PBEsol+SOC predicts that RuLaSrBaO6 (R3) (remark: not the ground state; doubtful: it includes the strain energy of another functional's geometry) has a Ba2LaRuO6–Sr2LaRuO6 mixing energy (R-3 endmembers as reference) of 6.110 meV per atom.